DFT results

With DFT (PBE), we obtain for Ca2HfRuO6 (C2/m) a D_calc of 6.089 g/cc, an average distance from each atom to its closest neighbor of 2.080 Å, an a-axis lattice constant of 9.597 Å, a unit cell dimension b of 5.638 Å, a length of lattice vector c of 5.607 Å and a β (conventional cell) of 125.0 °. With SevenNet-l3i5 (machine-learned potential), we obtain for GaAlO3 (Cm) a cell volume per atom of 10.3 Å³ per atom. Calculations on Al₄As₅Ga (R3m) with PET-OMat-S (machine-learned potential) yield a K_0 of 65 GPa. Calculations on Ge₃Si₁₁ (Imm2) (pressure: 3 GPa) with DFT (PBE) yield a cell volume per atom of 20.4 Å³ per atom. With revPBE, we obtain for C₅Ge₃Nb₂ (R3m) a density of states within about 0.2 eV of the Fermi energy of 0.362 states/eV per atom. With r²SCAN+D3(BJ)-ATM, we obtain for CN₃Nb₄ (P3m1) (ordering with P3m1 symmetry, 12% of pairs unlike) a cell volume per atom of 11.0 Å³ per atom. Calculations on ORbSeTi (Pmm2) with DFT (PBEsol) yield a formation energy per atom of -1.54 eV per atom. With CHGNet 0.3.0 (machine-learned potential), we obtain for Ag₃AuIn₄ (P3m1) (ε = +2.4% along [0001], all other strain components zero) an energy difference ΔE with respect to the unstrained lattice of 2.032 meV atom⁻¹ and a σ (uniaxial, tension positive) of 1.104 GPa. With PBE+D3(BJ), we obtain for alpha-tin(II) oxide (+2% (001) biaxial strain) an energy difference ΔE with respect to the unstrained lattice of 6.455 meV atom⁻¹ and an average in-plane normal stress (+ tensile, − compressive) of 3.084 GPa. With DFT (PBEsol), we obtain for Bi₄BrNO₄ (C2/m) (ε_[010] = -3%, uniaxial) a cell volume per atom of 17.7 Å³ per atom. With r2SCAN meta-GGA, we obtain for MoSe₃Y (P3m1) (+1.2% (0001) biaxial strain) a net magnetization of 0.43 μ_B/atom. Calculations on GeSi₅W₃ (Fmm2) (pressure: 16 GPa) with SCAN (remark: doubtful: the average over energy may be far from the value at the Fermi level itself, and can even change the other way) yield a density of states within about 0.2 eV of the Fermi energy of 0.064 states/eV per atom. With GW (G0W0 from LDA), we obtain for ZnO (zinc monoxide) (F4̄3m) (ε_[111] = +1.5%, uniaxial) a calculated band gap of 2.12 eV. In the lab, unstrained ZnO (zinc blende, F-43m) shows a band gap of 3.27 eV. Calculations on Cu2MnSnS4 (I-42m) (on the lattice of Cu2MnSnSe4) with DFT (PBEsol) yield an average distance from each atom to its closest neighbor of 2.433 Å and an avg. NN distance at the S site (4 neighbors) of 2.461 Å. Calculations on ZrGeO₄ (zirconium orthogermanate) (I4̄m2) with DFT-LDA yield a formation energy per atom of -2.79 eV per atom. Calculations on Al₂PSb (R3m) (pressure: 1 GPa) with MACE-MPA-0 (machine-learned potential) yield a min. optical phonon freq. at Γ (imag. as negative) of 75.58 cm⁻¹. Calculations on Rh₂Si₂Y (I4/mmm) (pressure: 6 GPa) with MACE-MPA-0 (machine-learned potential) yield a cell volume per atom of 16.0 Å³ per atom. Calculations on nickeline (nickel monoarsenide) (pressure: 5 GPa) with revPBE yield a density of states within about 0.2 eV of the Fermi energy of 0.565 states/eV per atom and a mean magnitude of the group velocity on the Fermi surface of 5.392 10⁵ m/s. Calculations on InO₃Sc (R32) with TPSS yield a calculated E_g^dir of 3.071 eV. Calculations on MgS₂Se₂Zn₃ (P3m1) (pressure: 2 GPa) with DFT (PBEsol) yield an electron effective mass of 0.15 m_0. Calculations on O₆Pb₂SnTi (P2₁/c) (-1.5% (001) biaxial strain) with DFT-LDA (remark: doubtful) yield an electron effective mass of 0.66 m_0. Calculations on Sb4Se3Te3 (Pm) with MACE-MPA-0+D3(BJ) (machine-learned potential) yield a K_0 of 24 GPa. Calculations on AuN₃Si₂ (Cmc2₁) (+1.2% (100) biaxial strain) with r2SCAN meta-GGA (remark: doubtful) yield a hole eff. mass (directional harmonic avg.) of 1.253 m_0. With DFT (PBE), we obtain for Ga3AlO6 (R3) (+1% biaxial strain in the (0001) plane) a perpendicular strain ε_⊥ along the (0001) normal of -0.646 %. With HSE06@PBE, we obtain for GeSe₈Sn₃ (P2/m) (remark: doubtful) a calculated E_g^dir of 0.921 eV. With r2SCAN meta-GGA, we obtain for Ag₂Al₃Cu₃ (C2/m) (pressure: 4 GPa) a cell volume per atom of 13.8 Å³ per atom. With RPBE, we obtain for Cd (Fm-3m) a K_0 of 58 GPa. In the lab, Cd (hexagonal, P63/mmc) shows a bulk modulus of 48.8 GPa (single crystal, 300 K, Reuss value from single-crystal elastic constants). Calculations on PtNiGeSi (Pmn21) with DFT (PBEsol) yield a density of states within about 0.2 eV of the Fermi energy of 0.287 states/eV per atom. Calculations on 8H-zinc monosulfide (+1% (0001) biaxial strain) with DFT (PBEsol) yield a perpendicular strain ε_⊥ along the (0001) normal of -0.638 %. Calculations on TiWZn₆ (P4/mmm) (+3% (001) biaxial strain) with DFT (PBE) yield a density of states within about 0.2 eV of the Fermi energy of 0.382 states/eV per atom. Calculations on TaMo2B6 (P6/mmm) (+4.5% shear strain between [11-20] and [1-100]) with PET-OMAD-S (machine-learned potential) yield an energy difference ΔE with respect to the unstrained lattice of 12.14 meV atom⁻¹ and a tangential stress of 9.899 GPa. Calculations on FePd (P6̄m2) with EAM (force field) yield a K_0 of 160 GPa.